{"compound": "Ba5TeSe4", "space_group": "Immm", "system": "(105) surface, ending in Ba5TeSe4 over Ba5TeSe4, from the bulk band edges", "method": "r2SCAN+rVV10", "ionization potential [eV]": 4.53}
{"compound": "tetragonal BaSr3Ti4O12 (barium strontium titanium oxide)", "space_group": "I4mm", "system": "(100) slab, Ti4O8 termination above BaSr3O4, from the bulk band edges", "method": "r2SCAN", "electron affinity [eV]": 4.30}
{"compound": "ilmenite zinc metastannate", "system": "point defect Zn_Sn", "method": "r2SCAN with HSE06 band edges", "free-to-bound emission linewidth at room temperature (hole capture in charge state -2) [eV]": 0.38}
{"compound": "monoclinic scandium oxyfluoride(100)", "space_group": "P21/c", "system": "F termination above Sc", "method": "r2SCAN", "E_surf [J m-2]": 0.87}